DFT results

Compound; Symmetry; Case; experiment; Theory; Calculated energy band gap [eV]
rock-salt TlBr; Fm3̄m; uniaxial [001] strain of +2.4%; unstrained TlBr (CsCl type, Pm-3m): band gap 2.68 eV (indirect); HSE06@PBE; 2.57